{"compound": "one Sr atom on free-standing monolayer h-BN with a four-atom hole (one N and its three neighbours)", "system": "at its deepest site", "method": "r2SCAN+rVV10", "distance from the sheet's mid-plane [Å]": 0.51, "Bader charge of Sr [e]": 1.64, "Hirshfeld moment of Sr [μB]": 0.06, "net spin moment [μB]": 4, "shortest Sr-N distance [Å]": 2.58, "shortest Sr-B distance [Å]": 2.90}
{"compound": "scission of surface-bound Al(C₂H₅)₃Cl into surface-bound Al(C₂H₅)₂Cl and C₂H₅ on the Al/Co termination of CoAl(110)", "method": "rev-vdW-DF2", "remark": "close to its periodic image, so may depend on the cell's size; the barrier may be too low, as DFT didn't follow the whole path", "Al-C distance in the transition state (breaking bond) [Å]": 2.99, "magnitude of the transition state's imaginary frequency (rigid slab) [cm-1]": 121, "net Bader charge on the adsorbate in the transition state [e]": -0.62, "zero-point correction to the forward barrier [eV]": -0.03}
{"compound": "aqueous-phase hydrolysis of the Sn-O linkage by H₃O⁺ in the Sn(OH)₃-OSn(OH)₃ cluster representing SnO₂", "system": "no further explicit waters, etchant at 1 mol/L, hydrolysis", "method": "LC-ωPBE-D3(BJ)/SMD//B3LYP-D4", "remark": "this method missed its lab check; the change with temperature is unreliable; the metal has fewer neighbors than in many solids, so may react far more easily than its film; the metal may hold too few waters; with so few waters the separated reactants lie too high, so the etchant seems too reactive; ωB97M-V's barriers on metals are below measured ones; forms with a further bridge, which can be much lower, were left out", "log10 of the Eyring rate per bond in s⁻¹ (80 °C, 1 mol/L of etchant)": 5.2, "log10 of the Eyring rate per bond in s⁻¹ (160 °C, 1 mol/L of etchant)": 6.6}
{"compound": "reaction Al(CH3CH(CH2)CH3)3(g) + Rh(acac)(CO)2(g) → RhAl(s) + CH3CCC(CH3)O(g) + 3 CH3C(CH2)CH3(g) + 2 CO(g) + H2(g) + H2O(g)", "system": "acac: acetylacetonate", "method": "ωB97M(2) with measured sublimation enthalpies and rev-vdW-DF2's formation energy of the solid", "remark": "the same calculation in ωB97M-V missed its lab check", "reaction enthalpy at 298 K [eV]": 2.37}
{"compound": "amorphous InGaZnO₄ with a surface OH density of 6.9 nm⁻²", "system": "Si atom (bonded to 4 O, and to O of the surface) of intact adsorbed Si(OEt)4, adsorption density 0.86 nm⁻²", "method": "HSE06 ΔSCF on r2SCAN+rVV10 geometries", "remark": "not checked against measurements; one small patch, and a learned potential made the glass; the surface is metastable, as it has a lower form; partly dissociated, with a bond stretched by over 18%; a bond of the surface opens", "core-level Si 2p3/2 binding-energy shift (relative to Si bonded to 4 O in gaseous Si(OEt)4) [eV]": -0.62}
{"compound": "low quartz (SiO₂)", "system": "Ge incorporated on the Si sublattice, total spin moment of 0 μB in the 0 charge state and 1 μB in the -1 charge state", "method": "HSE", "remark": "the same atoms are lower as another defect; such values missed their lab check", "relaxation energy (charge 0, from the geometry of charge -1) [eV]": 2.77}
{"compound": "PtAl", "space_group": "P2₁3", "system": "suspended (100)-oriented film, 0.73 nm in thickness,, 6 atomic planes, Al/Pt-terminated top and bottom, each cut 0.92 Å above the next Al/Pt plane, 300 K, J ∥ lower-σ in-plane <100> axis", "method": "PBEsol on rescaled r2SCAN geometries", "remark": "not checked against measurements", "ballistic conductance per width (Fermi level shifted by -0.2 eV) [G₀/nm]": 4.12, "ballistic conductance per width (Fermi level shifted by -0.1 eV) [G₀/nm]": 4.15, "ballistic conductance per width (Fermi level shifted by +0.1 eV) [G₀/nm]": 4.80, "ballistic conductance per width (Fermi level shifted by +0.2 eV) [G₀/nm]": 5.02}
{"compound": "atomic N adsorbed on Ir(111), with a quarter layer of O in fcc hollows (2×2)", "system": "0.98/nm² coverage", "method": "vdW-DF2", "shortest bond from adsorbate N to surface Ir [Å]": 1.94}
{"compound": "La/Al co-doped SrTiO₃ perovskite (4 La replacing Sr and 4 Al replacing Ti per 8 f.u.)", "system": "one quasi-random cell, stress-free, space group Cc", "method": "GGA-PBEsol", "remark": "not checked against measurements", "lowest zone-center optical phonon (40-atom cell, no LO-TO splitting) [cm-1]": 67, "highest zone-center optical phonon (40-atom cell, no LO-TO splitting) [cm-1]": 806}
{"compound": "amorphous HfO₂ with a surface OH concentration of 6.7 per nm²", "system": "reaction O-H* + ZrCp(NMe2)3 → O-Zr(C5H5)(NMe2)2* + HNMe2 (first ligand exchange), 1.19 nm² surface cell", "method": "transition-state theory on HSE06-D3(BJ)//r2SCAN+rVV10", "remark": "r2SCAN+rVV10 missed its lab check on barriers; a barrierless path may exist; one patch of a glass that a learned potential made", "log10 of the rate constant of crossing the barrier in s⁻¹ (from the adsorbed state, 100 °C)": 11.9}
{"compound": "aqueous conversion of [NbO(C2O4)(OH)2(H2O)]⁻ (distorted octahedral, singlet, ligand bound by 2 carboxyl O) to [NbO(C2O4)(OH)2]⁻ (square pyramidal, singlet, ligand bound by 2 carboxyl O)", "system": "balanced by liquid water; ligand, in any protonation state: oxalate", "method": "ωB97M-V/SMD//B3LYP-D4 with no outer waters", "remark": "not checked against measurements", "standard Gibbs energy change at 25 °C [kJ/mol]": 7.4}
{"compound": "MoHCl₃(ads) → MoCl₃(ads) + H(ads) on the Mo(110) surface", "method": "r2SCAN+rVV10//rev-vdW-DF2", "remark": "this method puts whole depositions too far uphill", "reaction energy (each species adsorbed separately) [eV]": 0.50}
{"compound": "single Cs atom on freestanding 1H-MoSe₂ monolayer with one Se vacancy in the top Se layer", "method": "HSE06+rVV10 on r2SCAN+rVV10 geometries", "remark": "the same calculation in r2SCAN+rVV10 missed its lab check", "binding energy (at its deepest site, against the free atom, positive if bound) [eV]": 3.17, "energy relative to the free atom (at the transition state for passing through) [eV]": 5.83, "energy relative to an adatom on the pristine sheet (at its deepest site) [eV]": -1.35, "energy relative to an adatom on the pristine sheet (at the transition state for passing through) [eV]": 7.64}
{"compound": "the gas-phase dissociative ionization e⁻ + PCl2(SH) → PCl(SH)⁺ + Cl + 2 e⁻", "method": "r2SCAN-D4//ωB97X-D3(BJ)", "remark": "not checked against measurements", "thermochemical threshold energy at 0 K [eV]": 11.19}
{"compound": "an extra In atom in amorphous SiOCN with 11% H", "system": "charge +3, mean over cells' lowest sites", "method": "r²SCAN", "remark": "this method missed its lab check; the glass is a bond-switching model", "distance from In to its nearest atom [Å]": 2.08}
{"compound": "clean Ru(0001) vs. amorphous HfO₂ with 6.7 OH/nm²", "system": "initial uptake of tetrakis(dimethylamido)hafnium after the inhibitor butylphosphonic acid (100 Pa; a layer with a one-molecule gap in each cell wherever it stays), precursor partial pressure 10 Pa", "method": "transition-state theory on optB88-vdW//r2SCAN+rVV10 (no better than guessing on published processes)", "remark": "r2SCAN+rVV10 missed its lab check on sticking probabilities; first steps on ideal surfaces, not a film's selectivity; one patch of a glass that a learned potential made; the limits are for a further step that takes 1 s or no time; this approach missed its lab check on selectivity; uptake on HfO2 may be too high; uptake on Ru(0001) may be too low", "lower limit of log10 of the uptake rate on Ru(0001) over that on HfO2 (150 °C)": -53.8, "lower limit of log10 of the uptake rate on Ru(0001) over that on HfO2 (250 °C)": -45.2, "upper limit of log10 of the uptake rate on Ru(0001) over that on HfO2 (150 °C)": -10.5, "upper limit of log10 of the uptake rate on Ru(0001) over that on HfO2 (250 °C)": -10.2}